DFT results

Compound, Symmetry, Method, Result
Ga3NiCo2Hf3, "P-62m, #189", r2SCAN meta-GGA, Hf 5d electron count per atom (filled states) 3.1; centre of gravity of the occupied Hf 5d states with respect to the Fermi energy -2.47 eV; Co 3d electron count per atom (filled states) 7.8; centre of gravity of the occupied Co 3d states with respect to the Fermi energy -1.92 eV; Ni 3d electron count per atom (filled states) 8.8; centre of gravity of the occupied Ni 3d states with respect to the Fermi energy -2.09 eV
YZrS3, Pnma, r2SCAN meta-GGA, formation energy from the elements -2.08 eV atom⁻¹
LaSrBa2Se4, "P2/m, #10", r²SCAN+rVV10, 450 nm reflectance 15 %; 550 nm reflectance 10 %; 633 nm reflectance 7 %; 650 nm reflectance 7 %
KLiWO4·H2O, "Pbca, #61", r²SCAN shifted to the HSE06 gap, n_a(589 nm) 1.71; refractive index at 589 nm for light polarized along b 1.73; index of refraction along c at a wavelength of 589 nm 1.70
YRhPtIn, F-43m, r2SCAN meta-GGA, Y 4d electron count per atom (filled states) 2.1; centre of gravity of the occupied Y 4d states with respect to the Fermi energy -3.12 eV; Rh 4d electron count per atom (filled states) 8.5; centre of gravity of the occupied Rh 4d states with respect to the Fermi energy -2.11 eV; Pt 5d electron count per atom (filled states) 9.0; centre of gravity of the occupied Pt 5d states with respect to the Fermi energy -3.52 eV
K2SrZn2O4, C2/m, r2SCAN meta-GGA, ⟨V_Bader⟩(K) 20.8 Å3; ⟨V_Bader⟩(Sr) 16.4 Å3; ⟨V_Bader⟩(Zn) 13.3 Å3; ⟨V_Bader⟩(O) 16.7 Å3
HgSrNa2Sb2, "Pmc21, #26", HSE06 hybrid DFT, calculated band gap 0.27 eV
Zn2AgPd2, "P4/mbm, #127", r2SCAN meta-GGA, Pd–Zn nearest-neighbor distance 2.53 Å; Ag–Zn nearest-neighbor distance 2.81 Å
BiSc4AsSe2, "P2/m, #10", r2SCAN meta-GGA, EFG tensor eigenvalue V_zz for Bi 5.05 ×10²¹ V/m²; Bi quadrupolar asymmetry parameter η_Q 0.54; magnitude of C_Q(Bi) 51.6 MHz; highest nuclear quadrupole resonance frequency of bismuth 8.39 MHz; EFG tensor eigenvalue V_zz for As 0.71 ×10²¹ V/m²; As quadrupolar asymmetry parameter η_Q 0.33
ScGdS3, "Pnma, #62", r2SCAN meta-GGA, "b-axis hole mass m_h,b 0.29 m₀; hole effective mass along the c axis 1.3 m₀; hole mass along the a-axis 1.8 m₀"
SnRh2LaAs, "P4/nmm, #129", r2SCAN meta-GGA, formation energy from the elements -0.94 eV atom⁻¹
Ta2Se, P4/nmm, r²SCAN+rVV10, average Bader charge of Ta 0.49 e; average Bader charge of Se -0.98 e